{"compound": "Cu2As2O7", "space_group": "C2/c", "method": "DFT (r2SCAN)", "mass that the first step gives off as O2 [%]": 2.7}
{"compound": "VCoZnO4", "space_group": "Imma", "method": "r2SCAN+U", "density [g/cm³]": 5.39, "energy above competing phases [meV/atom]": 1}